{"formula": "SnGe", "sg": "F-43m", "xc": "r²SCAN", "electronic DOS in a window of about ±0.4 eV centered on the Fermi energy [states/eV per atom]": 0.037, "highest zone-center phonon frequency of the computed cell [cm⁻¹]": 235.5, "alloy formation energy referenced to the Fd-3m phases of germanium and tin [meV/atom]": 30.77}
{"formula": "RuIn3", "sg": "P4_2/mnm", "case": "+2.4% shear strain between [001] and [110]", "xc": "GGA-PBEsol", "remark": "without LO-TO splitting", "top zone-centre optical mode [cm⁻¹]": 250}